Crystal, System, Method, Remark, Total energy difference with respect to the Pca2_1 ferroelectric film [meV per formula unit]
polar orthorhombic (Pca21) Hf₀.₅Zr₀.₅O₂ with Sc on 12.5% of the cation sites and compensating vacancies on 3.12% of the O sites, "coherent with the (111) plane of the polar phase at 0% biaxial strain, in its own most stable orientation, one SQS supercell (Hf₁₄Zr₁₄Sc₄O₆₂)", DFT (LDA), not checked against measurements, 0.0
polar orthorhombic (Pca21) Hf₀.₅Zr₀.₅O₂ with Ba on 3.12% of the cation sites and compensating vacancies on 1.56% of the O sites, "coherent with the (001) plane of the polar phase at +1% biaxial strain, in its own most stable orientation, one SQS supercell (Zr₁₆Hf₁₅BaO₆₃)", DFT (LDA), not checked against measurements, -5.4
"P21/c HfO₂ with 6.25% of the cations replaced by La, charge-balanced by O vacancies at 1.56% site concentration", "coherent with the (001) plane of the polar phase at -2% biaxial strain, in its own most stable orientation, one SQS supercell (Hf₃₀La₂O₆₃)", r²SCAN+rVV10, not checked against measurements, -8.2
tetragonal-phase ZrO₂ with space group P42/nmc, "-2% biaxial strain relative to the polar phase's (101) plane, lowest-energy orientation for this phase", DFT (LDA), the same calculation in r2SCAN+rVV10 missed its lab check, 6.0
polar orthorhombic (Pca21) ZrO₂ with Ca on 6.25% of the cation sites and compensating vacancies on 3.12% of the O sites, "coherent with the (001) plane of the polar phase at 0% biaxial strain, in its own most stable orientation, one SQS supercell (Zr₃₀Ca₂O₆₂)", DFT (r2SCAN), not checked against measurements; the polar phase is strongly distorted; the best-oriented polar phase is strongly distorted, 0.0
monoclinic (P21/c) Hf0.5Zr0.5O2, "clamped to the polar phase's (101) plane at -2% biaxial strain, in its own lowest orientation, one quasi-random Hf16Zr16O64 cell", DFT (LDA), not checked against measurements; the monoclinic phase is strongly distorted, 41.5
antipolar orthorhombic (Pbca) HfO2 with Er on 6.25% of the cation sites and compensating vacancies on 1.56% of the O sites, "clamped to the polar phase's (001) plane at -2% biaxial strain, in its own lowest orientation, one quasi-random Hf30Er2O63 cell", HSE06 on r²SCAN+rVV10 geometries, not checked against measurements, -48.1
"P21/c HfO₂ with 6.25% of the cations replaced by Sr, charge-balanced by O vacancies at 3.12% site concentration", "coherent with the (001) plane of the polar phase at -2% biaxial strain, in its own most stable orientation, one SQS supercell (Hf₃₀Sr₂O₆₂)", HSE06 on r²SCAN+rVV10 geometries, not checked against measurements, -12.4
t-ZrO₂:Lu (P42/nmc) with 6.25% Lu on the cation sublattice and 1.56% charge-compensating V_O on the O sublattice, "coherent with the (001) plane of the polar phase at 0% biaxial strain, in its own most stable orientation, one SQS supercell (Zr₃₀Lu₂O₆₃)", HSE06 on r²SCAN+rVV10 geometries, the same calculation in r2SCAN+rVV10 missed its lab check, 18.3
"P21/c Hf₀.₅Zr₀.₅O₂ with 12.5% of the cations replaced by Ga, charge-balanced by O vacancies at 3.12% site concentration", "coherent with the (111) plane of the polar phase at +2% biaxial strain, in its own most stable orientation, one SQS supercell (Hf₁₄Zr₁₄Ga₄O₆₂)", DFT-PBEsol, not checked against measurements; the polar phase is strongly distorted, -4.6
antipolar o-ZrO₂ (Pbca) with uncompensated V_O on 1.56% of O sites, "in its most stable orientation for a coherent match to the (001) plane of the polar polymorph under 0% biaxial strain, Zr₃₂O₆₃ supercell", DFT (r2SCAN), not checked against measurements, -10.8
monoclinic P21/c ZrO₂ doped with 6.25% Sn on the cation sites, "coherent with the (001) plane of the polar phase at +2% biaxial strain, in its own most stable orientation, one SQS supercell (Zr₃₀Sn₂O₆₄)", r²SCAN+rVV10, not checked against measurements, -58.0
ferroelectric Pca21-phase Hf₀.₅Zr₀.₅O₂ with uncompensated V_O (1.56% of O sites), "coherent with the (001) plane of the polar phase at 0% biaxial strain, in its own most stable orientation, one SQS supercell (Hf₁₆Zr₁₆O₆₃)", r²SCAN+rVV10, not checked against measurements, 0.0
antipolar o-Hf₀.₅Zr₀.₅O₂ (Pbca) with uncompensated V_O on 3.12% of O sites, "coherent with the (001) plane of the polar phase at -2% biaxial strain, in its own most stable orientation, one SQS supercell (Hf₁₆Zr₁₆O₆₂)", DFT (LDA), not checked against measurements, -44.7
"P21/c Hf₀.₅Zr₀.₅O₂ with 6.25% of the cations replaced by Sr, charge-balanced by O vacancies at 3.12% site concentration", "coherent with the (111) plane of the polar phase at +2% biaxial strain, in its own most stable orientation, one SQS supercell (Hf₁₅Zr₁₅Sr₂O₆₂)", DFT (LDA), not checked against measurements, -3.4
"P21/c ZrO₂ with 6.25% of the cations replaced by La, charge-balanced by O vacancies at 1.56% site concentration", "coherent with the (111) plane of the polar phase at +1% biaxial strain, in its own most stable orientation, one SQS supercell (Zr₃₀La₂O₆₃)", r²SCAN+rVV10, not checked against measurements, 28.7
polar orthorhombic (Pca21) HfO₂ with Nd on 6.25% of the cation sites and compensating vacancies on 1.56% of the O sites, "coherent with the (111) plane of the polar phase at +2% biaxial strain, in its own most stable orientation, one SQS supercell (Hf₃₀Nd₂O₆₃)", r²SCAN+rVV10, not checked against measurements, 0.0
"P21/c HfO₂ with 3.12% of the cations replaced by Sr, charge-balanced by O vacancies at 1.56% site concentration", "coherent with the (001) plane of the polar phase at +2% biaxial strain, in its own most stable orientation, one SQS supercell (Hf₃₁SrO₆₃)", r²SCAN+rVV10, not checked against measurements, -60.8
polar orthorhombic (Pca21) ZrO₂ with Ce on 12.5% of the cation sites, "coherent with the (111) plane of the polar phase at -2% biaxial strain, in its own most stable orientation, one SQS supercell (Zr₂₈Ce₄O₆₄)", r²SCAN+rVV10, not checked against measurements, -0.4
monoclinic (P21/c) HfO2 with Y on 12.5% of the cation sites and compensating vacancies on 3.12% of the O sites, "clamped to the polar phase's (001) plane at 0% biaxial strain, in its own lowest orientation, one quasi-random Hf28Y4O62 cell", HSE06 on r²SCAN+rVV10 geometries, not checked against measurements, -30.6
polar orthorhombic (Pca21) ZrO2 with Gd on 12.5% of the cation sites and compensating vacancies on 3.12% of the O sites, "clamped to the polar phase's (111) plane at 0% biaxial strain, in its own lowest orientation, one quasi-random Zr28Gd4O62 cell", r²SCAN+rVV10, not checked against measurements; a more distorted form of the stress-free polar phase is lower, 0.0
"P21/c HfO₂ with 6.25% of the cations replaced by Ba, charge-balanced by O vacancies at 3.12% site concentration", "coherent with the (001) plane of the polar phase at +2% biaxial strain, in its own most stable orientation, one SQS supercell (Hf₃₀Ba₂O₆₂)", HSE06 on r²SCAN+rVV10 geometries, not checked against measurements; the monoclinic phase is strongly distorted, -44.5
Hf₀.₅Zr₀.₅O₂ in the orthorhombic Pbcn structure with 12.5% Ti substitution on the cation sublattice, "coherent with the (001) plane of the polar phase at -2% biaxial strain, in its own most stable orientation, one SQS supercell (Hf₁₄Zr₁₄Ti₄O₆₄)", DFT (r2SCAN), not checked against measurements, -27.3
Zn-doped antipolar orthorhombic Pbca ZrO₂ with 3.12% Zn on the cation sites and 1.56% charge-compensating O vacancies on the O sites, "coherent with the (111) plane of the polar phase at -2% biaxial strain, in its own most stable orientation, one SQS supercell (Zr₃₁ZnO₆₃)", r²SCAN+rVV10, not checked against measurements, -18.0